Computed values

ZrVP (Pnma), r2SCAN-relaxed structure, b < a < c by r²SCAN → ρλ along the a axis at constant λ 19.8 ×10⁻¹⁶ Ω m², ρλ along the b axis at constant λ 25.1 ×10⁻¹⁶ Ω m², ρλ along the c axis at constant λ 21.7 ×10⁻¹⁶ Ω m², ρλ (constant λ, from direction-averaged σ) 22.0 ×10⁻¹⁶ Ω m²
aqueous conversion of [In(C3H2O4)(H2O)4]⁺ (octahedral, singlet, ligand bound by 2 carboxyl O) to [In(C3H2O4)(H2O)5]⁺ (capped trigonal prismatic, singlet, ligand bound by 2 carboxyl O), balanced by liquid water; ligand, in any protonation state: malonate by ωB97M-V/SMD//B3LYP-D4 with no outer waters (remark: not checked against measurements) → change in standard Gibbs free energy at 25 °C 13.4 kJ/mol